Simulation summary

When BiCuS2 in #36 is calculated with r2SCAN meta-GGA, the volumetric mass density is 6.26 g/cc, the energy above the lowest-energy combination of other phases is 17 meV per atom and the cohesive energy of the solid is 3.36 eV atom⁻¹. Experimentally, BiCuS2 (emplectite, Pnma) has a density of 6.38 g/cm³ (298 K, specific gravity). When Tl2CdHfSe4 in C2/c is calculated with r2SCAN+rVV10, the V/N is 26.3 A^3/atom. When Mg5Ni2Ge in #140 is calculated with r2SCAN meta-GGA, the volumetric mass density is 3.66 g/cc, the energy above the lowest-energy combination of other phases is 81 meV per atom, the cohesive energy of the solid is 2.86 eV atom⁻¹ and the total DOS at the Fermi energy is 0.32 per eV per atom. We ran DFT (PBEsol) on Th2MgTe in #225 and found that its magnetic moment is 0.00 Bohr magnetons per atom.